DFT results

Formula  Symmetry  Case  Functional  Result  measured
LiBrO3  R3m, rhombohedral  -  r2SCAN meta-GGA  volume 16.4 Å³/atom  -
Ba2NH  R-3m, rhombohedral  -  derived from G₀W₀@HSE06  widening of HSE06's gap by G0W0 0.50 eV  -
rhombohedral NdOF  R-3m, rhombohedral  -  DFT (PBE)  shear modulus 56 GPa; Young's modulus 144 GPa  -
MgLa3O  Pm-3m, cubic  -  r2SCAN meta-GGA  density 5.65 g/cm³; energy above competing phases -33 meV/atom; cohesive energy 4.58 eV/atom; states at Fermi level 0.71 per eV per atom  -
half-Heusler MnPdSb  F-43m  transition: Curie  PBE disordered spins, mean field  mean-field Curie temperature from disordered spins 1102 K  -
AuOCl  R-3, rhombohedral  -  r2SCAN+rVV10  bulk modulus 59 GPa  -
Cu3OsHf4  I41/amd, tetragonal  -  DFT (PBE)  volume 17.2 Å³/atom  -
EuB2O3F2  P31m  -  DFT (PBEsol)  energy to lift an f electron into the empty bands, in the Hubbard-I limit 4.1 eV  -
CuBiOTe  P4/nmm, tetragonal  compare: mixture  RPBE against the same mixture  energy in RPBE above the mixture of its competing phases 26 meV per atom  -
VSr2O3Cl  Pmmn, orthorhombic  -  r2SCAN+U+rVV10  volume 15.7 Å³/atom  -
BiGdSe3  Pnma, orthorhombic  -  r2SCAN+rVV10  formation energy -1.20 eV/atom  -
MoCsCl6  R-3m, rhombohedral  -  DFT (PBEsol)  largest atomic moment 0.65 μB; magnetisation 0.05 T; size of the spin polarisation at Fermi level 100 %; lead of parallel spins over the best other order 16 meV per magnetic atom  -
AlKICl3  Pna21, orthorhombic  -  r2SCAN meta-GGA  electronic permittivity by r2SCAN 2.61  -
NaBaAs  P63/mmc  -  DFT (PBE)  volume 30.8 Å³/atom  -
V5Pt3N  P63/mcm  -  r2SCAN meta-GGA  density 11.87 g/cm³; cohesive energy 5.72 eV/atom; states at Fermi level 0.68 per eV per atom  -
Sc2CrBe3  R-3m  no spin  r2SCAN meta-GGA  density 3.48 g/cm³; cohesive energy 3.75 eV/atom; states at Fermi level 0.63 per eV per atom  -
HgCr2Se3S  Imm2  -  r2SCAN meta-GGA  calculated band gap 0.10 eV  -
SiO2  I4/m, tetragonal  -  HSE06 hybrid DFT  calculated band gap 8.51 eV  SiO2 (phase not stated): band gap 8.8 eV (approximate value)
Os2Hf  Fd-3m, cubic  -  r2SCAN meta-GGA  density 18.69 g/cm³; energy above competing phases 161 meV/atom; cohesive energy 7.89 eV/atom; states at Fermi level 0.94 per eV per atom  -
Rb3Cr2Cl9  R3m  -  r2SCAN+U  formation energy -1.82 eV/atom  -
Co(IO3)2  P21  -  r2SCAN meta-GGA  volume 14.7 Å³/atom  -
EuZnAsF  P4/nmm  -  r2SCAN meta-GGA  formation energy -2.06 eV/atom  -
InGe2I4Cl  Fmm2, orthorhombic  -  r2SCAN+rVV10  volume 34.4 Å³/atom  -
AcHCl2  P63/mmc, hexagonal  -  rev-vdW-DF2  formation energy -2.00 eV/atom  -